Crystal, Space group, Case, Theory, Result, experiment
silicon-I, -, -, PBEsol on HSE06 bands+SOC, mean mobility of electrons over crystal directions at room temperature 1478 cm²/(V s); orientation-averaged mobility of holes at room temperature 554.6 cm²/(V s), "electron mobility = 0.15 m²/(V s) (300 K, pure), hole mobility = 480 cm²/(V s) (diamond cubic, 298 K)"
LaAgSb2, P4/nmm, at 4 GPa, DFT-PBEsol, V/N 24.2 Å³ per atom, -